Formula; Case; Theory; Remark; Net Co growth per cycle (400 °C) [atoms/nm²]; Net Si growth per cycle (400 °C) [atoms/nm²]
thermal ALD of CoSi2 on Co/Si-terminated CoSi2(110) from Co(EtCp)2, then SiH2Cl2; doses: 10 Pa for 2 s then 100 Pa for 10 s, with 5 s purges; a mean-field microkinetic model on r2SCAN+rVV10//rev-vdW-DF2 (worse than guessing on published processes); "this model missed its lab check; growth from the precursor alone may be false; the model has no sink for the precursor's carbon, so any that stays limits growth; some by-products' volatility is assumed; saturation is unsure, as dense layers rebuild the surface; no growth of CoSi2, with solid SiC favoured; that may be false, as this functional puts deposition too far uphill"; 0.00; 0.00